Crystal; System; Theory; Remark; Isotropic ²⁹Si hyperfine coupling a [MHz]; Axial ²⁹Si hyperfine coupling b (A∥ = a + 2b) [MHz]
β-silicon nitride; substitutional titanium impurity at the silicon site, charge -1, spin 1/2, about Cs symmetry, nucleus: Si with 4 N at 1.68 to 1.76 Å, 3.0 Å from the atom with the most spin, mean of 2 alike; HSE06 hybrid DFT; the isotropic part lacks core polarization; -16.4; 0.52